Cd3MgZn2Se5Te in Cm / r²SCAN / effective mass of electrons: 0.12 m_0
Xe in Im-3m / r2SCAN+D3(BJ) / effective mass of electrons: 0.41 m_0